Calculated properties

1. Pt3Ir on amorphous ZrO2: r2SCAN with HSE06 band edges (remark: a learned potential made the glass; doubtful) φ_Bp 2.86 eV
2. AlTc on a-ZrO2: r2SCAN with HSE06 band edges (remark: a learned potential made the glass; doubtful) φ_Bp 3.98 eV
3. Hf3Co on a-HfO2: r2SCAN with HSE06 band edges (remark: a learned potential made the glass; doubtful) φ_Bp 4.37 eV
4. Al3Ru on a-ZrO2: r2SCAN with HSE06 band edges (remark: a learned potential made the glass; doubtful) φ_Bp 4.28 eV
5. Au3Lu on a-Al2O3: r2SCAN with HSE06 band edges (remark: a learned potential made the glass; doubtful) φ_Bp 4.18 eV
6. TlW on amorphous HfO2: r2SCAN with HSE06 band edges (remark: a learned potential made the glass; doubtful) φ_Bp 3.82 eV
7. OsZr on a-HfO2: r2SCAN with HSE06 band edges (remark: a learned potential made the glass; doubtful) φ_Bp 4.24 eV
8. LaNi on a-HfO2: r2SCAN with HSE06 band edges (remark: a learned potential made the glass; doubtful) φ_Bp 4.62 eV